Simulation summary

HSEsol run on YPd2Si2, (100) film, about 8 Å thick, with Ni for the outermost Pd finished: E_vac − EF = 4.19 eV
LDA run on tetragonal Fe3Ti2Zr in #123 finished: computed energy gap = 0.00 eV